Task: estimate the rVV10 result for Ge2O3 (R-3).
Answer: lowest ω_opt(Γ) (< 0 if imaginary) 137.1 cm⁻¹

Task: estimate the DFT-r2SCAN result for RbNaBr2 (R-3m).
Answer: volumetric mass density 3.345 g/cm³, mean nearest-neighbour (NN) spacing 3.142 Å, lattice parameter a 4.504 Å, c-axis length 22.75 Å and mean Na-site bond distance (CN = 6) 3.058 Å